DFT results

When the point defect Ti(Ni) in MnP-type nickel monosilicide is calculated with RPBE (remark: not checked against measurements), the relaxation volume ΔV_rel is 9.3 Å³, the formation energy sensitivity to equibiaxial tensile strain in the (001) plane, ∂E_form/∂ε is -54 meV/% and the strain coefficient of the formation energy for uniaxial stress along [100], tension positive is -32 meV/%.

When the etch step (*O)2HfF2 + H2O(g) → (*O)HfF2(OH) + *OH (H2O breaking the Hf-O back bond; once the site has reacted with 1 HF; Hf in place of the reacting Si atom; the site also has a dative bond to *OH) on low-cristobalite SiO2(101) carrying 4.9 single silanol (≡Si–OH) sites per nm² (computational cell spanning 1.63 nm² in the surface plane) is calculated with r²SCAN+rVV10, the zero-point vibrational energy (ZPVE) correction to the barrier height from the adsorbed state is -0.04 eV, the change in zero-point energy from the separated reactants to the transition state is 0.06 eV, the ΔE_ZPE of adsorption into the pre-reaction state is 0.1 eV and the zero-point energy difference, product minus isolated reactants is 0.07 eV.

When an ordered monolayer of the phosphonic acid C4H11O3P (R-PO(OH)2 → RPO3H* + ½ H2, R = butyl) on bare Ta(110) is calculated with r²SCAN+rVV10 on rev-vdW-DF2 geometries (remark: not checked against measurements; a small difference, which magnifies errors), the incremental reaction energy per added molecule (3.72 → 4.35 nm⁻², negative if exothermic) is -3.8 eV.

When a pair of neutral Ni and Ge atoms in vacuum (lowest electronic state found, relative to the separated-atom limit) is calculated with scalar-relativistic ωB97M-V (remark: not checked against measurements), the two-body interaction energy at 0.6 Å separation is 773.5 eV, the two-body interaction energy at 0.7 Å separation is 453.2 eV, the two-body interaction energy at 0.8 Å separation is 268.8 eV, the two-body interaction energy at 0.9 Å separation is 162.0 eV, the two-body interaction energy at 1 Å separation is 96.26 eV and the two-body interaction energy at 1.1 Å separation is 57.43 eV.

We ran RPBE//r²SCAN+rVV10 on initially clean monoclinic ZrO2(-111) with 6.8 O per nm² each replaced by 2 Br (simulation cell with a 1.33 nm² cross-section parallel to the surface) (remark: a rebuilt layer, which a real surface needn't reach) and found that its E_vac(modified) − E_vac(unmodified), each relative to the potential deep in the slab is 1.37 eV.

When the reaction 1/2 I2(g) → I(surface) on I-covered Cu(100) at a coverage of 11.8 I atoms/nm², starting from the clean surface (simulation cell with a 1.01 nm² cross-section parallel to the surface) is calculated with r²SCAN+rVV10 (remark: this method missed its lab check; a rebuilt layer, which a real surface needn't reach), the avg. reaction energy, zero to current coverage is -1.27 eV and the ΔEr averaged over the coverage interval starting at 7.9 nm⁻² and ending at this coverage is -0.37 eV.

We ran ωB97M-V//ωB97X-D3(BJ) on the gas-phase ion-pair formation e⁻ + Ru(CO)3(NMe3) → Ru(CO)2(NMe3)⁻ + CO⁺ + e⁻ (remark: not checked against measurements) and found that its reaction threshold energy from thermochemistry at 0 K is 15.34 eV.

When phosphorus at the [1-10] tilt Σ3 (111) symmetric coincidence-site-lattice grain boundary in BCC Mo (Mo-site substitution, d = 1.9 Å from the GB plane, GB area per solute 0.69 nm²) is calculated with r2SCAN (remark: this method missed its lab check), the segregation energy relative to a substitutional site in bulk Mo (negative = favorable segregation) is -0.81 eV.